First-principles data

Formula & System & Functional & Fraction of the band's vibrational character from the assigned motion [%] \\
\hline
Q³ α-cristobalite SiO$_{2}$(101) surface (4.9 SiOH nm⁻²) & band of the bend of OH bonded to Si (mixed with the Si-O stretch of OH bonded to Si; motion of the slab's own bonds; 2 modes per cell) at the reacting site before the step O-H* + SiMe3Cl → O-SiMe2Cl* + CH4, 1.6 nm² surface cell & r²SCAN+rVV10 & 59 \\